## Cu (Fm-3m), Co-Cl pair (Co on Cu's site and Cl on Cu's site), 108-site supercell, 3.60 Å apart, on lattice sites 3.57 Å apart, sharing 4 host neighbours
r²SCAN results
remark: a lower filling of the d orbitals may be missing
magnetic moment of Co: 1.88 μB
magnetic moment of Cl: 0.00 μB